the first intermediate in the aqueous oxidation of the Ge-Si bond of Ge(SiH3)3-SiH3 (a cluster model of SiGe) by H2O2 with NH3, 3 further explicit waters, etchant at 1 mol/L, its parts already together, multistep oxidation; at this point: with the bond whole | ωB97M-V/SMD//B3LYP-D4 | Ge-Si Wiberg bond order (bond to the leaving group): 0.92 | intrinsic atomic orbital charge on the central Ge: -0.31 e | intrinsic atomic orbital charge on the leaving Si: 0.58 e
TS2 of HO2⁻-mediated oxidation of the Ge-Si bond in the GeH2(SiH3)-SiH3 cluster (SiGe model) in aqueous solution, 4 further explicit waters, etchant at 1 mol/L, multistep oxidation; at this point: Ge-Si breaks | ωB97M-V/SMD//B3LYP-D4 | Ge-Si Wiberg bond order (bond to the leaving group): 0.19 | intrinsic atomic orbital charge on the central Ge: -0.35 e | intrinsic atomic orbital charge on the leaving Si: 0.92 e
the transition state in the aqueous cleavage of the Ge-Si bond of GeH2(SiH3)-SiH3 (a cluster model of SiGe) by HF2⁻, 4 further explicit waters, etchant at 1 mol/L, direct path with no adduct; at this point: Ge-F forms, Ge-Si breaks and H transfer | ωB97M-V/SMD//B3LYP-D4 | Ge-Si Wiberg bond order (bond to the leaving group): 0.16 | intrinsic atomic orbital charge on the central Ge: 0.63 e | intrinsic atomic orbital charge on the leaving Si: -0.04 e | Ge-F Wiberg bond order (forming bond): 0.49